Calculated properties

According to r²SCAN, the 11 non-hydroxyl O atoms (those within 4 Å of the defect) at interstitial H (charge +1; as a hydroxyl; nearest metals Zn at 2.2 Å, Zn at 2.4 Å, Zn at 2.5 Å, Ga at 2.7 Å and Zn at 2.9 Å) in amorphous Ga-Zn oxide (Ga:Zn = 2:1) (remark: not checked against measurements; a learned potential made the glass; without the cell's charged background, about 0.2 eV higher per unit of positive charge) has an initial-state contribution to the mean oxygen 1s binding-energy shift from the same atoms in the absence of the defect of 0.20 eV.
According to harmonic transition-state theory on r2SCAN+rVV10//rev-vdW-DF2, MoO$_{2}$Br* dissociation to MoOBr* + O* over the hexagonal MoSi$_{2}$(10$\bar{1}$1) surface with Si termination (remark: the same calculation in rev-vdW-DF2 missed its lab check on barriers; no saddle, as the path falls straight to the products) has a base-10 logarithm of the forward reaction rate constant in s⁻¹ at 200 °C of 2.5, a base-10 logarithm of the forward reaction rate constant in s⁻¹ at 300 °C of 4.3, a base-10 logarithm of the forward reaction rate constant in s⁻¹ at 400 °C of 5.5 and a log10 of the site-normalized backward rate constant in s⁻¹ at unit coverages, 300 °C of 4.4.
At the r2SCAN-D4//ωB97X-D3(BJ) level, the gas-phase dissociative electron attachment e⁻ + SiMe2(tBu) → SiMe2⁻ + tBu (remark: not checked against measurements) shows a 0 K thermochemical threshold energy of 1.64 eV.
According to transition-state theory on optB88-vdW//r2SCAN+rVV10, the reaction MoCl5 → MoCl4* + Cl* at a full inhibitor layer of hexanethiol (bound by HexSH + OH* → C6H13S* + H2O; 4.5 per nm²) on amorphous Al$_{2}$O$_{3}$ surface with an OH density of 7.2 nm⁻² (10 Pa gas pressure, 1.11 nm² cell) (remark: not checked against measurements; a higher saddle may lie on the way; a surface atom is drawn up, over an unknown barrier; an unconfirmed saddle; one patch of a glass that a learned potential made; the product can fall back, so it assumes a further step that takes 1 s; the slab has a lower form; with estimated vibrations) has a log10 of the net turnover frequency in s⁻¹ at 250 °C, neglecting competing reactions of -23.9, a log10 of the net turnover frequency in s⁻¹ at 400 °C, neglecting competing reactions of -21.7 and a log10 of the net turnover frequency in s⁻¹ at 550 °C, neglecting competing reactions of -20.2.
According to ωB97M-V/SMD//B3LYP-D4, the aqueous-phase reaction of H2O with the hydrogen-terminated Si10 cage that cleaves the SiH$_{2}$-Si bond at an edge site representing the (100) surface (direct reaction in pure water with 3 more waters included explicitly, no intermediate adduct) (remark: this method missed its lab check; rough, as its top isn't a saddle) has a gas-phase electronic component of the free-energy barrier at 25 °C of 154.5 kJ mol⁻¹, a contribution of implicit solvation to the free energy of activation at 25 °C of -76.2 kJ mol⁻¹, a ZPE correction to the activation free energy at 25 °C of -0.3 kJ mol⁻¹, a thermal enthalpy term ΔH‡_therm of the Gibbs energy of activation at 25 °C of -0.3 kJ mol⁻¹ and a −TΔS contribution to ΔG‡ at 25 °C of 43.9 kJ mol⁻¹.
According to DD-PBE0 on HSE06 geometries, a complex of a C vacancy and a Si vacancy in 4H-SiC (polytype: 4H, defect charge: +1, total spin: 3/2, sites: hexagonal C and hexagonal Si, approx. defect point group: C3v) (remark: such values missed their lab check; a state with opposed spins is lower; not HSE06's ground state; not corrected for spin contamination) has a D$_{SS}$ of 1378 MHz and an absolute value of the rhombic ZFS parameter E (spin-spin part) of 0.00 MHz.
According to harmonic transition-state theory on optB88-vdW//rev-vdW-DF2, surface decomposition of SiH$_{2}$* to SiH* + H* on the Si termination of tetragonal-phase WSi$_{2}$(112) (remark: the same calculation in rev-vdW-DF2 missed its lab check on barriers; the barrier may be too low, as DFT didn't follow the whole path) has a base-10 logarithm of the forward reaction rate constant in s⁻¹ at 200 °C of 6.6, a base-10 logarithm of the forward reaction rate constant in s⁻¹ at 300 °C of 7.7, a base-10 logarithm of the forward reaction rate constant in s⁻¹ at 400 °C of 8.4 and a log10 of the site-normalized backward rate constant in s⁻¹ at unit coverages, 300 °C of 6.2.
At the harmonic transition-state theory on RPBE//rev-vdW-DF2 level, the conversion of Ta(NH$_{2}$)F$_{5}$* to Ta(HF)(NH)F$_{4}$* on N-terminated ε-TaN(10$\bar{1}$1) (remark: a bond is so stretched that an adsorbate may be little more than its pieces; the barrier may be far too high, as the path may not begin at the reactant's lowest pose; only an estimate, as no saddle converged) shows a base-10 logarithm of the forward reaction rate constant in s⁻¹ at 200 °C of 4.1, a base-10 logarithm of the forward reaction rate constant in s⁻¹ at 300 °C of 5.7, a base-10 logarithm of the forward reaction rate constant in s⁻¹ at 400 °C of 6.7 and a decadic logarithm of the backward rate coefficient in s⁻¹ at 300 °C of 5.3.
At the PBEsol on r2SCAN geometries level, Ti substituting for Al at the unstable stacking fault for [001] slip on the (110) plane of AlRu (#221) (remark: not checked against measurements; the reference site may not be converged; the straight path's top, though a path that relaxes sideways is lower) shows a segregation energy at the site closest to the fault plane (negative = bound) of 0.483 eV and a minimum segregation energy among sites near the fault, negative if attractive of -0.016 eV.
According to a collision-limit estimate on PBE0-D3(BJ), the gas-phase reaction ScCl2(NHtBu) → ScCl2 + NHtBu (remark: not checked against measurements) has a log10 k$_{∞}$ (s⁻¹), upper bound, 200 °C of -23.7, a log10 k$_{∞}$ (s⁻¹), upper bound, 300 °C of -16.1 and a log10 k$_{∞}$ (s⁻¹), upper bound, 400 °C of -10.8.
According to DD-RSH-CAM, Hf at the Mg position in rutile MgF$_{2}$ (#136) has a most positive stable charge state of 2 e and a lowest stable charge state q of -2 e.
According to r²SCAN, a complex of C at the Si position and C at the Si position in beta-Si$_{3}$N$_{4}$ (Cs-symmetric defect, net charge +1) has an average C–N bond length (3 bonds) for the defect C atom closer to its nearest N of 1.395 Å, a C–N bond distance (4th shortest at the defect centre) of 1.457 Å and a total magnetic moment (spin contribution) of 1 μB.
According to RPBE//rev-vdW-DF2, cleavage of SiFN(CH$_{3}$)$_{2}$* into N(CH$_{3}$)$_{2}$* and SiF* on PtSi(011) terminated by Si (axis convention b < a < c) (remark: not checked against measurements) has a reaction energy for separately adsorbed reactants and products of -0.25 eV.
According to r²SCAN, an O atom (bonded to 1 In, 2 Ga and 1 Zn; 3.05 Å from the defect) at an O vacancy holding one H (charge -1; as H on metal; the missing O was bonded to 2 In and 1 Ga; nearest metals In at 1.7 Å, In at 1.8 Å, In at 2.1 Å, In at 3.0 Å and In at 3.6 Å) in non-crystalline In–Ga–Zn oxide with [In]:[Ga]:[Zn] = 4:1:1 (remark: not checked against measurements; a learned potential made the glass; it may ionize in a larger cell; metals trap two of the electrons, and in HSE06 such forms are almost never as stable as charge +1; without the cell's charged background, about 0.2 eV higher per unit of positive charge; with the core hole its sign may differ) has an O 1s BE shift (initial state only) vs. mean O BE of the defect-free film of -0.05 eV and an initial-state ΔBE(O 1s) vs. the same atom without the defect of 0.07 eV.
At the PBE0-D3(BJ)//ωB97X-D3(BJ) level, gaseous Ru(CO)(NH3) (name: ammine(carbonyl)ruthenium) (remark: the singlet is spin-contaminated, so the true gap is probably about twice this) shows a triplet-to-singlet electronic energy change of 0.34 eV.
According to HSE06 ΔSCF on r2SCAN+rVV10 geometries, an F atom (bonded to Si of the surface; one of 2 alike) of reacted F2 (split into 2 × F (on Si)) on Si(110), with one H on each top Si atom (coverage 0.80 per nm²) (remark: not checked against measurements; other products may be lower) has a ΔBE(F 1s) vs. F bonded to F in F$_{2}$(g) of -6.23 eV.
According to r²SCAN, a Cl interstitial defect in alpha-TeO$_{2}$ (#92) has a d$_{min}$(Cl–O), q = +1 of 1.73 Å and a d$_{min}$(Cl–O), q = -1 of 2.54 Å.
At the HSE06 on r2SCAN+rVV10 geometries level, polar orthorhombic (Pca2_1) ZrO$_{2}$, Ce on 6.25% of cation sites, dopants filling adjacent cation planes in turn, planes normal to the polar phase's c axis (mechanically free, Zr$_{30}$Ce$_{2}$O$_{64}$ cell, homogeneous polarization reversal along the pathway through the tetragonal polymorph) (remark: not checked against measurements) shows a ferroelectric switching barrier of 28.9 meV per formula unit.
According to LC-ωPBE-D3(BJ)/SMD//B3LYP-D4, the aqueous cleavage of the Zn-O bond of Zn(OH)(H2O)2-OGa(OH)2(H2O) (a cluster model of an oxide of In, Ga, Zn or Sn, such as IGZO or ITO) by F⁻ (3 further explicit waters, etchant at 1 mol/L, a path on which the metal first binds the new group) (remark: this method missed its lab check; the change with temperature is unreliable; the metal has fewer neighbors than in many solids, so may react far more easily than its film; the metal may hold too few waters; ωB97M-V's barriers on metals are below measured ones; forms with a further bridge, which can be much lower, were left out) has a log10 of the reaction rate per bond in 1/s from the Eyring equation at 80 °C with 1 M etchant of 5.6.
According to ωB97M-V without VV10//ωB97X-D3(BJ), gaseous SiF2(OEt) (name: ethoxodifluorosilicon) has a magnitude of the dipole moment of 2.70 D.
According to HSE06 on r2SCAN+rVV10 geometries, h-BN-like layered hexagonal ZnO (layers held flat) (in-plane lattice fixed to that of wurtzite (0001) at -3% biaxial strain) (remark: not checked against measurements) has a valence band offset (this phase's VBM minus the wurtzite film's, aligned on the anions) of 0.41 eV and a conduction band minimum relative to that of the wurtzite film, aligned at the anions of 0.73 eV.
At the B3LYP-D4/C-PCM with 12 explicit outer waters level, aqueous [Ba(C4H4O6)(H2O)7] (bicapped square antiprismatic, singlet, ligand bound by 2 alcohol OH and 1 carboxyl O, protonated at coordinated alcohol O ×2; ligand, in any protonation state: L-tartrate) shows a mean bond length from Ba to the ligand's alcohol OH of 2.853 Å, an average bond distance between Ba and the carboxyl O of the ligand of 2.978 Å, an average Ba–OH₂ bond length of 2.958 Å, a number of solute–outer water hydrogen bonds with the solute as donor of 13 and a number of HOH···solute hydrogen bonds from the outer waters of 11.
According to PBEsol on rescaled r2SCAN geometries, the Al_Cu + O_i defect complex in Cu (#225) (supercell of 108 sites, d$_{pair}$ = 1.73 Å, no host neighbors in common, CN(O–Cu) = 3) (remark: not checked against measurements) has an E$_{b}$ (positive if bound) of 0.426 eV.
At the r2SCAN+rVV10 level, Ti-doped tetragonal Hf$_{0.5}$Zr$_{0.5}$O$_{2}$ (P42/nmc) with 6.25% of the cation sites substituted (in-plane lattice fixed to the polar phase's (111) plane at +3% biaxial strain, most stable orientation of this phase, one Hf$_{15}$Zr$_{15}$Ti$_{2}$O$_{64}$ special quasirandom structure) (remark: the tetragonal cell is distorted, and is tetragonal only on average) shows an effective coordination number (ECN) of Ti of 5.1, a mean Ti bond length of 1.939 Å, an effective coordination number (ECN) of Hf of 6.3, a mean Hf bond length of 2.114 Å, an effective coordination number (ECN) of Zr of 6.4 and a mean Zr bond length of 2.147 Å.